Computed values

At the SevenNet-l3i5 (machine-learned potential) level, tetragonal Ti$_{2}$FeIr$_{2}$PdAl$_{2}$ in P-4m2 (+2% biaxial strain in (001), no Poisson relaxation) shows a lowest zone-center optical phonon frequency (negative if imaginary) of -53.54 1/cm.
At the HSE06+D3(BJ) level, triclinic NbTe$_{2}$Br$_{2}$ in P-1 ((001) plane strained biaxially by +3%) shows a calculated bandgap energy of 1.12 eV.